MoSi₂ in I4/mmm, C11b phase, under uniaxial compressive stress along [110] by r2SCAN meta-GGA -> small-strain Young's modulus 450 GPa